Calculated properties

transition-state theory on optB88-vdW//r²SCAN+rVV10 run on methylated amorphous SiO2 (a model of SiOCH), with 2.8 Si-CH3 and 1.4 OH per nm², reaction O-H* + SiMe(NMe2)3 → O-SiMe(NMe2)2* + HNMe2 (SiMe(NMe2)3 = tris(dimethylamino)(methyl)silane), 1.45 nm² cell, gas at 10 Pa (remark: not checked against measurements; one patch of a glass that a learned potential made; the slab may have a lower form) finished: log10 of the rate constant of desorption of the gaseous product in s⁻¹ (250 °C) = 12.6